Calculations on the reaction 1/2 N2(g) → N(surface) on NiAl (110) surface, bare before adsorption, with 4.3 × 10¹⁴ N atoms/cm² adsorbed (cell area 0.92 nm²) with r²SCAN+rVV10 (remark: this method missed its lab check; a rebuilt layer, which a real surface needn't reach) yield a cumulative average reaction energy up to this coverage, starting from zero of -0.33 eV and a mean ΔE_rxn from 1.1 nm⁻² up to this coverage of -0.26 eV.

Calculations on the Σ31 (651)[-111] symmetric tilt grain boundary in rock-salt TiN with r2SCAN (remark: not checked against measurements) yield a separation work of 2.59 J m-2.